compound & symmetry & method & result \\
\hline
RuIr5B4 & C2/m & r2SCAN & average Bader volume per Ru atom 12.8 Å^3; average Bader volume per Ir atom 15.7 Å^3; average Bader volume per B atom 6.1 Å^3 \\
Cl2 Cs6 S1 & #58 & r2SCAN+rVV10 & average Bader volume per Cs atom 64.9 Å^3; average Bader volume per S atom 47.9 Å^3; average Bader volume per Cl atom 42.9 Å^3 \\